Simulation summary

Task: estimate the r²SCAN+rVV10 result for Fe_4 supported on non-terminated Si(100) with a p(2×2) buckled-dimer structure (lowest-energy non-flat-lying structure) (remark: may include a change of the surface itself; an atom lies within the surface; the lowest form lies wholly beneath the top layer).
Answer: min. d(Fe–Fe), intracluster 2.27 Å, shortest interatomic distance to Si in the surface 2.26 Å, net Hirshfeld spin moment of the cluster 9.3 μ_B and energy to detach the cluster from the support with its shape held frozen (positive if bound) 10.20 eV

Task: estimate the r²SCAN+rVV10 result for Fe_2 on ML 1T-PtSe2 (lowest-energy structure lying parallel to the surface) (remark: the flat form may be barely stable, or a saddle; the flat form isn't level).
Answer: min. d(Fe–Fe), intracluster 2.19 Å, shortest interatomic distance to Se in the surface 2.42 Å, Bader net charge on the supported cluster (positive = electron-deficient) 0.75 e, net Hirshfeld spin moment of the cluster 6.5 μ_B and energy to detach the cluster from the support with its shape held frozen (positive if bound) 2.37 eV

Q: What does r²SCAN+rVV10 give for a 6-atom Fe cluster on hydroxylated monoclinic HfO2(-111), with 2.3 terminal OH and 2.3 bridging OH per nm² (lowest-energy non-flat-lying structure)?
A: The min. d(Fe–Fe), intracluster is 2.31 Å, the shortest interatomic distance to O in the surface is 2.01 Å, the Bader net charge on the supported cluster (positive = electron-deficient) is 0.39 e, the net Hirshfeld spin moment of the cluster is 20.0 μ_B and the energy to detach the cluster from the support with its shape held frozen (positive if bound) is 4.42 eV.